InICl2 (space group C2/m) | r²SCAN+rVV10 | layer electron affinity: 4.07 eV | layer thickness between outermost nuclei: 3.47 Å | layer spacing in the crystal: 6.29 Å | shortest contact between layers: 3.78 Å
BiMg3N (space group Pm-3m), Tm_Mg | hybrid DFT (HSE06) (remark: 4f levels left out) | transition level above valence band (+1/0): 1.26 eV | transition level below conduction band (+1/0): 0.00 eV
θ-CuGa2 (space group P4/mmm), (001) surface, ending in Ga over Cu | DFT (r2SCAN) | surface energy: 1.14 J/m²
beta-Ga2O3 (space group C2/m), Be on Ga's site next to C on O's site | DFT (r2SCAN) (remark: Be_Ga–C_O(+5) has rearranged away from the named sites; Be_Ga–C_O(+5) may not be converged) | binding energy (positive if they attract) (Be_Ga(+1) + C_O(+4) → Be_Ga–C_O(+5)): 4.48 eV